DFT results

* a free-standing (100) film of 6 cation layers cut from monoclinic (P21/c) Hf0.5Zr0.5O2, Hf and Zr in alternate planes, with 2 HF taken up on each face per 27 Å² cell: r²SCAN on r²SCAN+rVV10 geometries (remark: not checked against measurements) surface energy (mean of both faces, relative to the crystal and free HF at 0 K) -0.83 J/m², energy measured from the monoclinic (P21/c) bulk and a reservoir of free HF at 0 K -238.2 meV per cation, mean HF uptake energy per molecule, relative to the adsorbate-free film (negative if downhill) -2.287 eV
* m-HfO2 (110) slab in vacuum (P21/c, 3 cation layers), clean surface: r²SCAN+rVV10 (remark: not checked against measurements; it may have no barrier to the lower form; only metastable) surface energy (mean of both faces) 2.22 J/m², energy measured from that of the bulk P21/c monoclinic structure 1749.6 meV per cation, ΔE above the lowest-energy configuration found for the same film 121 meV per cation, abs. face-to-face vacuum-level offset 0.11 eV
* Pca2_1 ZrO2 (010) slab in vacuum (6 cation layers), polar axis ∥ c, double-sided HCl adsorption at 1 per 27 Å² per face: PBEsol on r²SCAN+rVV10 geometries (remark: not checked against measurements) surface energy (mean of both faces, relative to the crystal and free HCl at 0 K) 0.57 J/m², energy measured from the monoclinic (P21/c) bulk and a reservoir of free HCl at 0 K 211.7 meV per cation, polymorph energy of the bulk from which the slab was cut, measured from the monoclinic (P21/c) bulk 52.3 meV per cation, mean HCl uptake energy per molecule, relative to the adsorbate-free film (negative if downhill) -1.904 eV